Relaxed structures from a DFT study of interstitial H near the interface of Al2O3 on In-terminated InAs(001)

They can include metastable forms and reference structures, such as a clean host or a free molecule. Learned potentials proposed many of the starting structures, and made any amorphous part.

A periodic cell (Al62As40H3In48O104, net moment 1 μB), relaxed in r2SCAN:
257
Lattice="12.2171 0 0 0 12.2171 0 -0.1269 -0.2775 28.9809" pbc="T T T"
In 2.669 0.181 0.357
In 6.324 8.862 0.496
In 11.937 9.003 0.471
In 8.931 6.152 0.57
In 6.129 3.095 0.732
In 9.304 11.751 0.703
H 3.733 6.683 1.09
As 1.363 4.127 1.419
As 1.395 10.601 1.802
As 10.691 1.344 1.925
As 4.409 1.485 1.884
As 4.583 7.577 1.961
As 7.402 10.636 2.041
As 10.617 7.437 2.083
As 7.548 4.651 2.203
In 2.838 2.992 3.331
In 0.071 5.841 3.273
In 9.14 2.94 3.418
In 9.045 9.047 3.448
In 2.912 9.118 3.376
In 5.898 -0.017 3.494
In 12.191 12.089 3.487
In 5.945 6.038 3.675
As 7.548 1.445 4.932
As 10.697 4.45 4.911
As 1.459 7.482 4.867
As 1.46 1.443 4.969
As 4.347 4.445 4.982
As 7.539 7.591 5.043
As 4.454 10.569 4.957
As 10.598 10.568 4.955
In 9.109 5.969 6.417
In 12.13 8.991 6.423
In 12.123 2.925 6.493
In 5.988 2.951 6.452
In 2.926 6.039 6.524
In 6.009 9.103 6.534
In 2.963 12.115 6.482
In 9.062 12.108 6.461
As 7.543 4.479 7.945
As 1.42 10.561 7.943
As 4.505 1.403 7.997
As 10.576 1.415 7.994
As 1.413 4.462 8.016
As 4.523 7.521 8.02
As 10.6 7.483 7.976
As 7.544 10.62 8.037
In 2.96 2.927 9.501
In 9.042 2.958 9.491
In 12.062 5.931 9.54
In 6.041 5.963 9.536
In 9.068 9.017 9.491
In 3.007 9.108 9.467
In 12.111 12.078 9.467
In 6.028 -0.072 9.577
As 1.487 7.494 10.87
As 1.406 1.395 11.005
As 4.523 4.385 11.033
As 7.574 7.486 11.05
As 10.605 10.558 10.986
As 7.551 1.485 11.081
As 10.548 4.399 11.111
As 4.473 10.626 11.064
In 2.939 5.958 12.413
In 0.021 9.024 12.374
In 9.103 -0.099 12.498
In 6.014 9.03 12.516
In 2.958 -0.018 12.585
In 12.087 2.822 12.596
In 9.091 6 12.647
In 6.007 2.927 12.687
As 4.373 7.517 13.911
As 10.834 7.512 13.914
As 7.489 10.674 13.947
As 1.437 4.429 13.987
As 1.405 10.591 13.983
As 10.647 1.24 14.212
As 4.464 1.391 14.248
As 7.457 4.551 14.23
In 9.213 9.17 15.15
In 8.777 2.613 15.393
In 3.184 3.288 15.537
In -0.003 5.94 15.53
In 2.932 9.148 15.512
In 5.698 6.016 15.633
H 8.227 7.734 15.647
In 12.004 11.688 15.731
In 5.9 11.878 15.738
O 7.21 1.335 16.027
O 4.735 10.093 16.127
O 11.003 9.909 16.256
O 4.006 5.006 16.524
O 10.845 5.114 16.724
O 6.378 7.542 16.927
O 1.383 6.688 16.989
O 3.771 7.694 17.119
O 1.194 0.062 17.223
Al 5.154 8.761 17.214
O 2.401 2.59 17.348
O 8.281 9.831 17.252
O 8.958 2.677 17.438
O 1.759 9.617 17.481
Al 3.03 6.094 17.599
O 9.739 7.737 17.58
Al 7.95 8.089 17.557
Al 9.789 5.961 17.742
Al 7.277 1.349 17.791
O 11.484 1.789 17.795
Al 10.752 9.188 17.837
Al 0.949 1.665 17.944
O 8.146 5.344 17.887
O 6.042 0.057 17.969
Al 1.344 8.057 18.116
Al 1.871 11.135 18.38
O 8.687 0.465 18.453
Al 8.669 10.955 18.526
Al 8.232 3.772 18.597
O 5.683 9.611 18.618
Al 10.008 1.757 18.711
O 6.748 2.778 18.75
O 10.432 10.651 18.79
O 12.006 8.435 18.889
O 3.437 11.494 18.915
Al 2.96 3.109 18.96
O 2.622 4.841 18.958
Al 5.107 11.228 19.012
O 2.455 7.317 19.273
O 7.571 7.728 19.286
O 5.514 5.114 19.434
O 10.087 5.921 19.475
O 1.624 2.104 19.615
Al 6.417 6.487 19.846
O 9.252 3.059 19.876
O 0.788 11.522 19.86
Al 5.806 3.531 20.047
O 8.031 10.234 19.957
O 4.257 2.608 20.071
Al 11.198 11.506 20.134
Al 6.579 9.138 20.183
O 10.64 0.936 20.301
O 0.272 6.158 20.329
O 5.297 7.787 20.35
Al 1.974 5.669 20.427
O 11.597 3.376 20.503
Al 11.171 5.019 20.511
Al 11.635 7.788 20.527
Al 3.587 7.89 20.503
Al 9.11 6.598 20.842
O 5.549 10.749 20.794
O 9.898 8.159 20.946
Al 0.889 2.794 21.066
O 7.506 6.045 21.198
O 2.981 9.394 21.174
Al 1.542 -0.065 21.395
Al 10.138 2.388 21.369
Al 8.932 9.723 21.419
O 3.13 6.5 21.479
O 10.592 10.549 21.502
O 3.298 0.058 21.6
O 5.968 1.056 21.613
Al 4.259 1.595 21.609
O 6.745 3.565 21.553
O 1.768 4.226 21.602
O 10.167 5.511 21.857
O 0.276 8.284 21.918
O 7.362 8.787 21.914
Al 4.074 10.617 21.926
O 0.852 1.39 22.12
Al 6.584 11.703 22.245
O 8.809 1.653 22.336
O 0.848 10.918 22.426
O 8.266 11.121 22.383
Al 1.658 9.304 22.452
Al 7.109 2.145 22.564
Al 7.137 5.117 22.674
O 3.904 2.66 22.899
Al 4.086 6.385 22.928
O 11.013 2.974 22.953
O 5.334 5.141 22.975
Al 11.43 10.756 23.06
O 4.845 7.907 23.178
O 5.295 11.022 23.207
Al 9.008 0.176 23.434
Al 1.578 4.611 23.389
O 0.168 5.603 23.431
Al 6.561 8.131 23.356
O 10.871 0.201 23.498
O 8.53 4.345 23.499
O 2.985 10.292 23.528
Al 10.498 4.95 23.57
Al 12.091 1.691 23.656
O 7.177 0.574 23.764
Al 0.012 7.427 23.78
O 1.755 8.18 23.777
Al 4.844 3.695 23.884
O 7.271 6.598 23.909
O 2.947 5.585 24.046
O 6.421 2.837 24.148
O 11.453 9.38 24.142
O 1.168 3.144 24.279
O 10.471 6.717 24.264
Al 4.099 11.307 24.43
O 6.575 9.058 24.935
Al 2.579 9.133 25.029
O 8.914 11.378 24.985
O 3.794 0.61 25.078
Al 8.422 3.644 25.1
O 0.592 0.946 25.263
Al 6.694 1.295 25.328
O 10.139 4.153 25.345
O 4.519 4.382 25.532
Al 7.455 10.476 25.489
Al 3.631 5.989 25.733
Al 7.253 6.353 25.687
O 0.358 7.567 25.65
O 4.178 10.126 25.741
O 3.46 7.791 25.801
O 8.283 2.024 25.888
Al 1.359 2.462 25.874
Al 11.925 9.284 25.867
O 1.383 10.168 25.929
Al 10.4 6.876 25.993
O 7.27 4.587 26.127
Al 5.126 8.451 26.059
O 6.335 11.75 26.082
O 5.616 6.75 26.236
O 11.347 10.936 26.439
Al 0.66 11.777 26.386
O 5.611 2.096 26.525
O 8.665 7.063 26.451
Al 4.045 1.305 26.617
Al 9.657 11.174 26.6
Al 5.723 3.874 26.704
O 10.632 8.444 26.835
O 2.797 2.465 26.901
Al 11.002 4.054 26.865
O 2.314 5.6 26.906
O 8.341 9.977 26.926
O 11.425 5.755 27.049
O 0.325 3.224 27.053
Al 0.819 6.629 27.086
Al 5.069 10.942 27.068
Al 8.782 1.845 27.634
O 5.514 9.346 27.643
Al 9.038 8.554 27.699
O 4.074 -0.059 27.797
O 9.393 0.199 27.77
O 0.995 0.36 27.948
O 10.191 2.867 27.905
H 9.128 4.998 28.123
In 2.838 4.11 28.319
O 4.992 4.104 28.293
O 0.966 7.69 28.415
O 7.484 1.916 28.719
In 12.007 2.03 28.862
O 7.958 7.719 28.876
O 10.001 9.709 28.908

A periodic cell (Al62As40H3In48O104, net moment 1 μB), relaxed in r2SCAN:
257
Lattice="12.2171 0 0 0 12.2171 0 -0.1269 -0.2775 28.9809" pbc="T T T"
In 2.695 0.234 0.326
In 6.33 8.719 0.444
In 8.97 6.13 0.549
In 11.94 9.029 0.463
In 6.205 2.972 0.62
In 9.192 11.828 0.617
As 1.335 4.105 1.434
As 4.585 6.998 1.368
As 1.428 10.62 1.761
As 10.681 1.329 1.9
As 4.417 1.507 1.871
H 3.549 8.02 1.872
As 7.367 10.569 1.976
As 7.554 4.589 2.128
As 10.645 7.423 2.063
In 0.059 5.787 3.225
In 2.833 2.988 3.345
In 9.146 2.932 3.392
In 9.041 9.034 3.395
In 5.91 12.171 3.427
In 5.894 6.003 3.534
In 12.178 12.074 3.451
In 2.756 9.248 3.557
As 7.548 1.416 4.888
As 10.7 4.43 4.896
As 1.44 7.405 4.866
As 7.495 7.549 4.939
As 10.595 10.54 4.921
As 1.452 1.411 4.951
As 4.36 4.44 4.96
As 4.494 10.575 4.97
In 5.996 2.924 6.419
In 9.079 5.96 6.361
In 12.097 8.951 6.416
In 9.056 12.083 6.431
In 12.123 2.9 6.482
In 2.946 6.004 6.536
In 6.032 9.046 6.516
In 2.958 12.113 6.491
As 7.543 4.46 7.915
As 1.41 10.53 7.917
As 4.509 1.398 7.988
As 10.566 1.391 7.972
As 1.409 4.438 8.008
As 4.524 7.506 8.017
As 10.564 7.452 7.959
As 7.543 10.594 8.011
In 2.957 2.912 9.5
In 9.04 2.94 9.476
In 6.049 5.94 9.526
In 12.05 5.913 9.523
In 9.059 9.003 9.488
In 3 9.095 9.462
In 12.103 12.055 9.451
In 6.027 12.12 9.559
As 1.478 7.478 10.858
As 1.397 1.376 10.99
As 4.52 4.376 11.025
As 7.565 7.474 11.046
As 10.599 10.542 10.98
As 7.546 1.465 11.065
As 10.542 4.383 11.099
As 4.469 10.612 11.057
In 2.943 5.957 12.411
In 0.021 9.014 12.371
In 9.099 -0.113 12.497
In 6.002 9.014 12.522
In 2.948 -0.033 12.577
In 12.081 2.807 12.59
In 9.089 5.988 12.639
In 6.007 2.915 12.676
As 4.37 7.503 13.931
As 10.828 7.504 13.908
As 7.483 10.66 13.949
As 1.431 4.426 13.975
As 1.402 10.578 13.985
As 10.646 1.226 14.211
As 4.451 1.389 14.235
As 7.456 4.54 14.22
In 9.209 9.157 15.16
In 8.774 2.603 15.385
In 3.179 3.292 15.531
In 0.001 5.944 15.528
In 2.924 9.142 15.527
In 5.719 6.003 15.65
H 8.234 7.714 15.653
In 12 11.674 15.737
In 5.885 11.881 15.728
O 7.199 1.334 16.014
O 4.727 10.092 16.131
O 11 9.896 16.265
O 4.001 5.01 16.52
O 10.873 5.109 16.741
O 6.379 7.546 16.934
O 1.381 6.707 16.991
O 3.77 7.701 17.15
O 1.187 0.069 17.227
Al 5.157 8.765 17.221
O 2.383 2.611 17.342
O 8.305 9.811 17.266
O 8.934 2.671 17.433
O 1.743 9.627 17.483
Al 3.026 6.1 17.589
O 9.743 7.723 17.595
Al 7.953 8.069 17.578
Al 9.788 5.947 17.735
Al 7.258 1.361 17.781
O 11.459 1.778 17.797
O 8.139 5.338 17.822
O 6.01 0.079 17.949
Al 0.928 1.677 17.931
Al 10.734 9.192 17.853
Al 1.326 8.071 18.127
Al 1.856 11.142 18.389
O 8.659 0.464 18.453
Al 8.668 10.957 18.53
Al 8.21 3.783 18.58
O 5.706 9.628 18.61
Al 9.982 1.756 18.714
O 6.719 2.793 18.74
O 10.43 10.666 18.799
O 11.996 8.457 18.913
O 3.423 11.477 18.93
Al 2.935 3.132 18.96
O 2.605 4.869 18.954
Al 5.1 11.238 18.999
O 2.419 7.351 19.307
O 7.57 7.712 19.312
O 5.508 5.133 19.436
O 10.022 5.886 19.476
O 1.598 2.118 19.597
O 9.205 3.048 19.87
Al 6.381 6.509 19.888
O 0.782 11.529 19.879
O 8.039 10.226 19.957
O 4.228 2.64 20.085
Al 5.79 3.546 20.05
Al 6.574 9.162 20.193
Al 11.191 11.516 20.15
O 10.615 0.942 20.312
O 0.233 6.181 20.335
Al 1.944 5.7 20.42
O 5.272 7.825 20.352
O 11.553 3.393 20.474
Al 11.134 5.039 20.524
Al 3.562 7.916 20.53
Al 11.642 7.824 20.563
Al 9.072 6.62 20.832
O 5.551 10.789 20.769
Al 0.839 2.797 21.035
O 9.9 8.165 20.956
O 7.47 6.077 21.238
O 2.981 9.422 21.224
Al 1.54 -0.056 21.409
Al 10.101 2.403 21.366
Al 8.933 9.74 21.429
O 3.103 6.514 21.491
O 10.611 10.542 21.523
O 3.296 0.087 21.621
Al 4.227 1.645 21.637
O 6.701 3.588 21.571
O 1.724 4.229 21.567
O 5.928 1.089 21.651
O 10.124 5.528 21.866
O 7.36 8.812 21.931
Al 4.09 10.653 21.922
O 0.31 8.282 21.958
O 0.841 1.405 22.106
Al 6.599 11.739 22.237
O 8.281 11.172 22.347
O 8.779 1.685 22.351
Al 1.67 9.338 22.505
O 0.853 10.938 22.461
Al 7.079 2.179 22.595
Al 7.101 5.149 22.708
O 3.829 2.711 22.924
O 11.002 2.984 22.928
Al 4.049 6.416 22.947
O 5.294 5.175 22.986
Al 11.43 10.773 23.093
O 4.835 7.928 23.166
O 5.361 10.945 23.174
Al 1.517 4.58 23.346
Al 8.99 0.208 23.443
O 0.145 5.615 23.401
Al 6.549 8.161 23.379
O 10.867 0.226 23.508
O 8.48 4.34 23.506
Al 10.464 4.965 23.575
O 3.018 10.386 23.586
Al 12.091 1.706 23.65
O 7.16 0.583 23.779
Al 0.026 7.434 23.778
O 1.802 8.22 23.832
Al 4.798 3.74 23.9
O 2.864 5.57 24.019
O 7.247 6.625 23.96
O 6.344 2.854 24.169
O 11.502 9.373 24.16
O 1.098 3.148 24.28
O 10.48 6.735 24.277
Al 4.251 11.319 24.44
O 8.948 11.352 24.946
O 4.439 0.696 25.049
O 6.589 9.09 24.956
Al 8.376 3.629 25.108
Al 2.69 9.165 25.054
O 0.678 0.905 25.229
Al 6.507 1.287 25.316
O 10.102 4.144 25.325
O 4.523 4.521 25.543
Al 7.501 10.481 25.521
Al 3.417 5.948 25.698
O 0.368 7.516 25.668
Al 7.348 6.408 25.751
O 3.584 7.743 25.774
O 4.219 10.154 25.77
O 8.197 2.01 25.88
Al 1.34 2.471 25.886
Al 12.003 9.274 25.88
Al 10.476 6.908 26.007
O 1.455 10.139 25.988
O 7.291 4.627 26.139
Al 5.223 8.439 26.156
O 6.448 11.746 26.197
O 11.408 10.926 26.389
Al 0.71 11.771 26.389
O 5.877 6.877 26.538
O 8.773 7.115 26.476
Al 9.727 11.178 26.541
Al 4.106 1.404 26.628
O 5.666 2.229 26.678
Al 5.712 4.021 26.736
O 2.789 2.437 26.791
Al 10.921 4.036 26.863
O 10.752 8.45 26.926
O 8.438 9.976 26.92
O 0.191 3.12 27.022
O 2.264 5.607 26.99
O 11.408 5.721 27.067
Al 0.766 6.604 27.149
Al 5.116 10.988 27.101
Al 8.74 1.784 27.588
O 4.058 -0.015 27.743
O 9.545 0.222 27.697
Al 9.12 8.577 27.74
O 5.525 9.408 27.703
O 10.06 2.906 27.924
O 0.976 0.34 27.97
H 9.092 5.031 28.064
O 5.071 4.197 28.369
O 0.98 7.611 28.507
O 7.56 1.556 28.826
In 11.918 1.991 28.793
In 3.086 4.838 28.826
O 8.058 7.739 28.922
O 10.018 9.759 28.956

A periodic cell (Al62As40H3In48O104, charge -1), relaxed in r2SCAN:
257
Lattice="12.2171 0 0 0 12.2171 0 -0.1269 -0.2775 28.9809" pbc="T T T"
In 2.638 0.733 0.315
In 6.271 8.656 0.472
In 12.009 9.179 0.54
In 9.048 6.209 0.634
In 9.167 11.844 0.621
In 6.256 2.938 0.686
As 1.769 3.287 1.017
As 4.347 7.231 1.584
As 1.573 10.779 1.691
As 10.689 1.318 1.912
As 4.673 1.327 1.989
As 7.411 10.507 1.997
As 7.616 4.613 2.132
As 10.713 7.531 2.136
H 1.14 5.143 2.537
In 2.998 9.05 3.134
In 3.006 2.838 3.339
In 9.212 2.976 3.406
In 5.88 6.046 3.442
In 9.068 9.05 3.444
In 0.034 12.039 3.42
In 0.062 6.041 3.548
In 6.101 12.09 3.575
As 4.373 4.48 4.928
As 7.489 7.542 4.941
As 4.472 10.496 4.888
As 1.461 1.421 4.954
As 7.648 1.472 4.968
As 10.689 4.489 4.981
As 1.55 7.68 4.953
As 10.614 10.601 4.95
In 6.001 2.971 6.401
In 9.051 5.99 6.398
In 2.987 12.069 6.409
In 12.161 2.938 6.485
In 2.961 6.076 6.485
In 6.02 9.068 6.475
In 12.146 9.085 6.462
In 9.122 12.133 6.488
As 4.519 1.391 7.938
As 10.596 7.499 7.943
As 10.626 1.439 8.021
As 1.452 4.488 7.994
As 7.534 4.482 7.952
As 4.555 7.522 8.026
As 1.453 10.607 7.985
As 7.556 10.605 7.995
In 6.04 -0.079 9.527
In 2.99 2.925 9.454
In 9.052 2.967 9.481
In 12.069 5.946 9.499
In 6.053 5.969 9.544
In 9.075 9.024 9.469
In 3.028 9.106 9.46
In 12.142 12.109 9.499
As 1.491 7.499 10.859
As 1.436 1.431 11.014
As 4.525 4.385 11.024
As 10.61 10.565 10.978
As 7.553 1.478 11.058
As 10.56 4.417 11.096
As 7.585 7.503 11.052
As 4.489 10.638 11.056
In 2.948 5.967 12.402
In 0.025 9.03 12.363
In 9.101 -0.1 12.486
In 6.013 9.037 12.519
In 2.965 -0.015 12.575
In 12.092 2.844 12.589
In 9.101 6.01 12.635
In 6.012 2.925 12.665
As 4.38 7.514 13.924
As 10.835 7.524 13.911
As 1.438 4.452 13.983
As 1.408 10.594 13.979
As 7.487 10.682 13.952
As 10.649 1.245 14.197
As 4.457 1.406 14.238
As 7.462 4.55 14.209
In 9.198 9.162 15.154
In 8.77 2.608 15.378
In 3.181 3.306 15.529
In -0.001 5.961 15.528
In 2.922 9.147 15.52
In 5.728 6.011 15.646
H 8.219 7.721 15.638
In 11.993 11.685 15.724
In 5.876 11.891 15.724
O 7.194 1.343 16.007
O 4.723 10.099 16.127
O 10.99 9.911 16.258
O 4.005 5.025 16.518
O 10.871 5.114 16.734
O 6.373 7.556 16.934
O 1.38 6.718 16.988
O 1.179 0.078 17.216
O 3.763 7.714 17.151
Al 5.151 8.775 17.221
O 2.371 2.623 17.332
O 8.302 9.81 17.267
O 8.923 2.678 17.426
O 1.735 9.634 17.475
Al 3.024 6.111 17.588
O 9.732 7.724 17.585
Al 7.943 8.072 17.584
Al 9.773 5.946 17.721
Al 7.245 1.368 17.774
O 11.443 1.776 17.779
O 8.123 5.338 17.788
Al 10.719 9.2 17.842
O 5.996 0.089 17.943
Al 0.913 1.687 17.916
Al 1.319 8.081 18.126
O 8.643 0.467 18.442
Al 1.845 11.15 18.38
Al 8.656 10.96 18.529
Al 8.191 3.791 18.569
O 5.709 9.641 18.604
Al 9.967 1.76 18.704
O 6.698 2.802 18.725
O 10.418 10.672 18.792
O 2.594 4.88 18.947
O 11.981 8.464 18.898
O 3.413 11.486 18.917
Al 2.915 3.141 18.957
Al 5.09 11.247 18.998
O 2.407 7.359 19.31
O 7.563 7.706 19.317
O 5.496 5.14 19.421
O 9.983 5.874 19.464
O 1.575 2.129 19.578
O 9.173 3.043 19.86
Al 6.358 6.516 19.895
O 0.77 11.528 19.868
Al 5.769 3.552 20.041
O 8.027 10.226 19.954
O 4.206 2.647 20.082
Al 11.178 11.518 20.145
Al 6.557 9.171 20.199
O 10.593 0.942 20.296
O 0.206 6.183 20.308
O 5.252 7.836 20.332
O 11.524 3.398 20.438
Al 1.92 5.707 20.413
Al 11.107 5.043 20.515
Al 11.627 7.83 20.549
Al 3.545 7.917 20.545
Al 9.043 6.626 20.819
O 5.536 10.793 20.765
O 9.885 8.166 20.942
Al 0.804 2.8 21.014
O 7.442 6.088 21.246
O 2.968 9.434 21.213
Al 1.531 -0.063 21.4
Al 10.066 2.397 21.353
Al 8.918 9.741 21.429
O 1.696 4.23 21.545
O 3.078 6.511 21.497
O 10.601 10.535 21.51
O 3.284 0.092 21.618
O 5.903 1.094 21.648
Al 4.205 1.658 21.646
O 6.672 3.598 21.561
O 10.099 5.538 21.854
O 0.317 8.283 21.925
O 7.344 8.813 21.934
Al 4.078 10.654 21.931
O 0.81 1.396 22.065
Al 6.586 11.748 22.243
O 8.745 1.68 22.339
O 8.267 11.174 22.341
Al 1.659 9.337 22.495
O 0.843 10.937 22.456
Al 7.053 2.191 22.587
Al 7.062 5.165 22.717
O 3.809 2.731 22.927
O 10.97 2.967 22.888
O 5.258 5.189 22.989
Al 4.008 6.43 22.97
O 4.813 7.942 23.124
Al 11.416 10.761 23.084
O 5.363 10.925 23.171
Al 1.489 4.578 23.328
O 0.123 5.623 23.371
Al 6.52 8.177 23.392
Al 8.962 0.204 23.451
O 10.831 0.21 23.483
O 8.449 4.354 23.489
Al 12.06 1.69 23.606
Al 10.427 4.985 23.567
O 3.023 10.386 23.582
O 7.134 0.584 23.77
Al 0.019 7.433 23.775
O 1.818 8.2 23.801
Al 4.77 3.759 23.92
O 2.836 5.549 24.04
O 7.202 6.635 23.984
O 11.509 9.333 24.116
O 6.327 2.872 24.154
O 1.042 3.137 24.219
O 10.464 6.737 24.273
Al 4.265 11.303 24.451
O 4.472 0.702 24.998
O 6.555 9.1 24.976
Al 2.684 9.151 25.041
O 8.904 11.356 24.962
O 0.674 0.865 25.126
Al 8.342 3.636 25.092
Al 6.469 1.286 25.3
O 10.067 4.162 25.296
O 4.536 4.559 25.566
Al 7.462 10.49 25.563
Al 3.383 5.94 25.729
O 0.389 7.51 25.656
O 8.168 2.004 25.848
Al 1.289 2.435 25.812
Al 7.321 6.419 25.782
O 3.598 7.735 25.75
O 4.19 10.165 25.799
Al 11.989 9.251 25.855
O 1.435 10.115 25.937
Al 10.445 6.898 26.006
O 7.285 4.635 26.144
Al 5.209 8.46 26.209
O 6.402 11.75 26.222
O 11.381 10.912 26.281
Al 0.691 11.742 26.305
O 8.753 7.11 26.491
Al 9.721 11.165 26.55
Al 4.088 1.428 26.564
O 2.772 2.457 26.626
O 5.885 6.913 26.614
O 5.647 2.247 26.651
Al 5.717 4.028 26.764
Al 10.892 4.039 26.832
O 0.099 3.037 26.92
O 10.718 8.455 26.868
O 11.416 5.712 27.032
O 8.411 9.992 26.952
O 2.279 5.645 27.067
Al 0.756 6.623 27.171
Al 5.053 11.021 27.156
Al 8.708 1.771 27.552
O 4.002 0.067 27.719
O 9.612 0.254 27.68
O 5.49 9.438 27.749
Al 9.123 8.59 27.755
O 0.882 0.306 27.861
O 9.981 2.938 27.886
H 9.229 5.123 28.152
O 5.153 4.2 28.414
O 0.907 7.671 28.5
In 11.758 1.838 28.642
O 7.555 1.486 28.799
In 3.187 4.861 28.917
O 8.053 7.769 28.949
O 10.057 9.806 28.906
